First-principles data

LaPdSn in Pnma by optB88-vdW -> D(E) averaged from about 0.4 eV below to about 0.4 eV above EF 0.731 states/eV per atom
Na2AcSbTe4 in P2/m, Br_Te defect (next to 1 Ac, 3 Na and 2 Sb), site fraction 1/16 by DFT (r2SCAN) -> cell parameter a 7.924 Å, lattice parameter b 4.715 Å, c-axis lattice parameter 7.939 Å, mean distance between the dopant and its 6 nearest neighbours 3.357 Å, relative change in mean atomic volume 0.920 %